Computed values

When a Zn atom (bonded to 4 O at 1.92 to 2.06 Å) in amorphous Ga-Zn oxide (Ga:Zn = 1:5) (defect-free, quenched sample 4) is calculated with r²SCAN (remark: such values missed their lab check; a learned potential made the glass), the C_Q(⁶⁷Zn) is -13.4 MHz and the asymmetry parameter of the nuclear quadrupole interaction is 0.34. We ran PBEsol on r²SCAN geometries on Cr on Si's site in Ni2Si in Pnma (rich limits set by the pure elements or spontaneous vacancies, ignoring other compounds) (remark: not checked against measurements) and found that its heat of solution of bulk chromium at the Ni-rich limit is 0.58 eV and its heat of solution of bulk chromium at the Si-rich limit is 2.45 eV.